First-principles data

1. Zr₂TiSiO₈ (space group Cmm2, #35), antimony incorporated on the titanium sublattice, 1 in every 4 substituted: r2SCAN+D3(BJ)-ATM net spin moment of the cell 1 μB, largest spin moment on one atom 0.596 μB
2. Co₃Ni₂Cu₂ (space group R3m, #160), aluminum incorporated on the cobalt sublattice (next to 9 Co and 3 Ni), 8.33% Al-doped: r2SCAN meta-GGA lattice constant a 2.479 Å, lattice constant c 43.27 Å, mean distance from the doped site to its 12 nearest neighbours 2.491 Å, change in volume per atom 0.807 %
3. SrAg3Ga2 (space group P6/mmm): r2SCAN meta-GGA density of states within about 0.4 eV of the Fermi level 0.433 states/eV per atom
4. ScV4Al8 (space group I4/mmm), neutral Al vacancy (12-fold site), 26-atom cell, from the pure elements: DFT (PBEsol) defect formation energy 3.04 eV